Simulation summary

Crystal & Case & Functional & Remark & TS energy vs. gas-phase reactant [eV] \\
\hline
the reaction CH3OH* → CH3O* + H* on Ru(0001) precovered with 1.3 hfac per nm² & 1.59 nm² cell, hfac: hexafluoroacetylacetonate & rev-vdW-DF2 & this method missed its lab check on clean surfaces' barriers; the barrier may be too high, as the path starts above the reactants' lowest state; any barrier to entering the layer is left out & -0.03 \\